CaNi4O8 in R-3m, As substituting for Ni (site 1 of 2), 1 in 8
functional: r²SCAN
a: 5.680 angstrom
lattice constant c: 16.37 angstrom
average distance from the impurity site to the 6 nearest atoms: 1.851 angstrom
lattice volume change on a per-atom basis: -1.113 %

HgZnC4N4S4 in P1
functional: r²SCAN
remark: doubtful
a: 4.591 angstrom

cubic yttrium hexaboride in Pm-3m, cubic
functional: r²SCAN
a: 4.090 angstrom
lab value: a = 4.08 Å (CaB6 type)

LaIrSiN in P4/nmm, Pb substituting for Ir, 1 in 8
functional: r²SCAN
a: 4.026 angstrom
lattice constant c: 8.351 angstrom
average distance from the impurity site to the 4 nearest atoms: 2.603 angstrom
lattice volume change on a per-atom basis: 2.031 %

rhombohedral Mo3S4 in R-3, rhombohedral, point defect F_{S} (4-fold site), 1-in-16 replacement
functional: r²SCAN
a: 9.337 angstrom
lattice constant c: 10.93 angstrom
average distance from the impurity site to the 4 nearest atoms: 2.407 angstrom
lattice volume change on a per-atom basis: 0.882 %

orthorhombic AgAu3Cs4 in Pmm2, orthorhombic
functional: r²SCAN
a: 4.988 angstrom
b lattice parameter: 5.119 angstrom
lattice constant c: 12.86 angstrom

tetragonal IrNi3La2Ge4 in P-4m2, tetragonal, point defect Co_{Ni} (5-fold site), 1-in-12 replacement
functional: PBEsol
a: 4.145 angstrom
lattice constant c: 9.882 angstrom
average distance from the impurity site to the 5 nearest atoms: 2.379 angstrom
lattice volume change on a per-atom basis: -0.089 %

monoclinic IrLaCa2Sr in P2/m, monoclinic, point defect Pt_{Ir}, 1-in-6 replacement
functional: r²SCAN
a: 5.537 angstrom
b lattice parameter: 5.804 angstrom
lattice constant c: 5.801 angstrom
average distance from the impurity site to the 6 nearest atoms: 2.905 angstrom
lattice volume change on a per-atom basis: 0.671 %

monoclinic PdPtTe4 in C2/m, monoclinic
functional: r²SCAN
a: 22.54 angstrom
b lattice parameter: 4.057 angstrom
lattice constant c: 7.035 angstrom
volumetric mass density: 8.816 g/cc
avg. NN distance rNN: 2.706 angstrom
angle β between the conventional lattice vectors a and c: 108.0 deg

trigonal Ga2InTeSe2 in P3m1, trigonal, point defect Bi_{Te} (site 2 of 2), 1-in-8 replacement
functional: r2SCAN+D3(BJ)
a: 3.941 angstrom
lattice constant c: 25.07 angstrom
average distance from the impurity site to the 3 nearest atoms: 2.750 angstrom
lattice volume change on a per-atom basis: -0.026 %

hexagonal In2MgP2 in P63/mmc, hexagonal
functional: r²SCAN
a: 3.937 angstrom
lattice constant c: 17.00 angstrom
volumetric mass density: 4.595 g/cc
avg. NN distance rNN: 2.637 angstrom
separation of the closest pair of atoms: 2.604 angstrom

monoclinic RhLi2K2O4 in C2/m, monoclinic, point defect F_{O} (3-fold site), 1-in-16 replacement
functional: r²SCAN
a: 11.69 angstrom
b lattice parameter: 3.250 angstrom
lattice constant c: 5.951 angstrom
average distance from the impurity site to the 3 nearest atoms: 2.133 angstrom
lattice volume change on a per-atom basis: 0.616 %

tetragonal Au2Pd7Ta3 in I4/mmm, tetragonal, point defect Ti_{Ta} (next to 12 Pd), 1-in-6 replacement
functional: r²SCAN
a: 3.940 angstrom
lattice constant c: 24.02 angstrom
average distance from the impurity site to the 12 nearest atoms: 2.789 angstrom
lattice volume change on a per-atom basis: -0.336 %

trigonal Sn3TiS6Te2 in P3m1, trigonal
functional: r2SCAN+D3(BJ)
a: 3.694 angstrom
lattice constant c: 24.59 angstrom

monoclinic barium metavanadate in C2/m, monoclinic
functional: PBEsol
a: 11.75 angstrom
b lattice parameter: 3.731 angstrom
lattice constant c: 7.453 angstrom
volumetric mass density: 3.461 g/cc
avg. NN distance rNN: 1.813 angstrom
angle β between the conventional lattice vectors a and c: 100.0 deg

tetragonal Be2GeSiP4 in I-4, tetragonal
functional: r²SCAN
a: 5.150 angstrom
lattice constant c: 10.29 angstrom
volumetric mass density: 2.952 g/cc
avg. NN distance rNN: 2.201 angstrom
average distance between P and its 4 nearest neighbours: 2.231 angstrom